1. Bi4RhNiBa2 (No. 38): r²SCAN+rVV10 calculated band gap with spin-orbit coupling 0.00 eV
2. AuPdBaSb2 (No. 11): r²SCAN+rVV10 mean Bader charge (Ba) 1.30 e, mean Bader charge (Pd) -0.68 e, mean Bader charge (Au) -0.62 e, mean Bader charge (Sb) 0.00 e
3. CeSCl (No. 61): r²SCAN+rVV10 energy above hull 16 meV/atom, cohesive energy 5.46 eV/atom, density 4.29 g/cm³ [observed: density = 4.33 g/cm³ (orthorhombic, α-CeSI type, X-ray density, X-ray powder diffraction)]
4. HfZrSb (P4/nmm): r2SCAN plasma frequency 4.03 eV, rms Fermi velocity 4.72 ×10⁵ m/s, resistivity times mean free path 15.8 ×10⁻¹⁶ Ω m², lowest plasma frequency 2.49 eV, highest plasma frequency 4.61 eV, resistivity times mean free path along best axis 12.6 ×10⁻¹⁶ Ω m²
5. Al2Ni9W (No. 123): r2SCAN bulk modulus 222 GPa
6. Pd2FrS3 (No. 166): HSE06 calculated least direct gap 1.83 eV, calculated band gap with spin-orbit coupling 1.78 eV, calculated least direct gap with spin-orbit coupling 1.78 eV
7. FrRhS2O8 (No. 2): r2SCAN hole mass (at 9° from a) 1.7 m_e, hole mass (at 15° from the normal to the ac plane) 3.6 m_e
8. Ru3Bi7O18 (No. 8): r2SCAN mean electron mass 1.80 electron masses
9. Pd5NbP (No. 123): r2SCAN resistivity times mean free path along worst axis 34.5 ×10⁻¹⁶ Ω m², spin polarisation of current 3 %
10. UCu2S4 (No. 74): r2SCAN net moment 0.00 μB per atom
11. C14H14N4O6 (No. 2): r²SCAN+rVV10 mean electron mass 4.20 electron masses
12. Co2TeO3F2 (No. 62): HSE06 calculated least direct gap 4.45 eV, calculated band gap with spin-orbit coupling 4.35 eV
13. Bi4Ag3MgSr2 (No. 115): r²SCAN+rVV10 calculated band gap with spin-orbit coupling 0.00 eV
14. MgSc4O (No. 15): r2SCAN site moments (Mg) 0.07 μB
15. FeC6N2H4Br2 (No. 26): r²SCAN+rVV10 shifted to the HSE06 gap refractive index at long wavelengths 1.95, electronic permittivity 3.79, refractive index at 589 nm 2.17, birefringence at long wavelengths 0.422, birefringence at 589 nm 0.738, onset of direct absorption at 1 per μm 2.39 eV
16. Fe12SrB6 (No. 166): r2SCAN mean Bader charge (Sr) 1.35 e, mean Bader charge (Fe) 0.29 e, mean Bader charge (B) -0.81 e
17. Pr2Cr3Co14 (R-3m): r2SCAN resistivity times mean free path along worst axis 23.3 ×10⁻¹⁶ Ω m², spin polarisation of current 42 %
18. CaAsS3 (No. 14): r²SCAN+SOC valence spin splitting 0.00 meV, valence spin splitting coefficient α 0.00 eV Å, conduction spin splitting 0.00 meV, conduction spin splitting coefficient α 0.00 eV Å
19. Cu2AgGeF8 (No. 2): r2SCAN shear modulus 15.8 GPa, Young's modulus 42.1 GPa, Poisson ratio 0.33, density 4.93 g/cm³, hydrostatic bulk modulus 37.8 GPa, universal anisotropy index 2.9
20. ThRh2 (P63/mmc): r2SCAN states at Fermi level with spin-orbit coupling 0.22 per eV per atom
21. VAgAl2 (P4/mmm): r2SCAN field gradient Vzz (Al) 0.17 ×10²¹ V/m², field gradient's asymmetry (Al) 0.00, quadrupole coupling size (Al) 0.612 MHz, highest NQR line (Al) 0.184 MHz
22. Ga3Y2Si (No. 25): r2SCAN nearest neighbours (Ga–Si) 2.37 Å, nearest neighbours (Ga–Ga) 2.38 Å, nearest neighbours (Y–Ga) 3.12 Å, nearest neighbours (Y–Si) 3.12 Å
23. Mn3O10Se3 (No. 12): r²SCAN+U elastic constant (C46) -5.7 GPa
24. Fe2P2O7·2H2O (No. 14): r²SCAN+U electrons per atom (filled shells, O 2p) 5.1, band centre from the valence band top (filled shells, O 2p) -5.12 eV
25. CrZrGe (No. 62): r2SCAN shear modulus 77.4 GPa, Young's modulus 191 GPa, Poisson ratio 0.24, density 6.93 g/cm³, hydrostatic bulk modulus 121 GPa, universal anisotropy index 0.58
26. Pt5Ni2Ta (No. 55): r2SCAN states at Fermi level with spin-orbit coupling 0.72 per eV per atom, cohesive energy with spin-orbit coupling 5.68 eV/atom
27. Pt3Ir2Rh4 (No. 12): r2SCAN elastic constant (C46) 0.6 GPa
28. C6H4Br5Mo2S4 (No. 148): r²SCAN+rVV10 field gradient Vzz (Mo) -11.0 ×10²¹ V/m², field gradient's asymmetry (Mo) 0.06, quadrupole coupling size (Mo) 5.86 MHz, highest NQR line (Mo) 1.76 MHz
29. Zn3Au2Rh (No. 123): r2SCAN elastic constant (C11) 185 GPa, elastic constant (C12) 135 GPa, elastic constant (C13) 134 GPa, elastic constant (C33) 169 GPa, elastic constant (C44) 57.1 GPa, elastic constant (C66) 67.3 GPa
30. GaRh2Sc (No. 123): r2SCAN reflectance (450 nm) 53 %, reflectance (550 nm) 48 %, reflectance (633 nm) 51 %, reflectance (650 nm) 51 %
31. ScLa4Sb5 (No. 139): r²SCAN+rVV10 field gradient Vzz (Sc) -2.90 ×10²¹ V/m², field gradient's asymmetry (Sc) 0.00, quadrupole coupling size (Sc) 15.4 MHz, highest NQR line (Sc) 3.31 MHz
32. Al2CaBa2As4 (No. 12): r²SCAN+rVV10 shifted to the HSE06 gap calculated onset above band gap 0.51 eV, onset of direct absorption at 10 per μm 2.22 eV, direct absorption at 589 nm 5.4 per μm, efficiency of an ideal solar cell 0.5 μm thick by direct absorption 19.2 %